Computed values

Q: What does rev-vdW-DF2 give for BaPd(IO3)4 in P1, no. 1?
A: The heat of formation is -0.79 eV/atom.

Experiment gives K3SmGa3B12S12I (P6322) an optical gap of 2.35 eV (diffuse reflectance).
Task: estimate the G0W0 from HSE06 result for K3SmGa3B12S12I in P6_322, no. 182 (at the r²SCAN equilibrium geometry) (remark: 4f levels left out).
Answer: calculated bandgap energy 4.47 eV